Formula, Case, Theory, Remark, a_iso(³⁵Cl) [MHz], Axial part b of the chlorine-35 hyperfine interaction (where A∥ = a + 2b) [MHz]
4H-silicon carbide, "Cl-on-C substitution (Cl_C), 4H polytype, charge +2, spin 1/2, on the hexagonal site of C, about Cs symmetry, nucleus: Cl with 4 Si at 2.26 to 2.50 Å, part of the defect, 2.5 Å from the atom with the most spin", DD-PBE0 on HSE06 geometries, the isotropic part lacks core polarization, 70.8, 1.78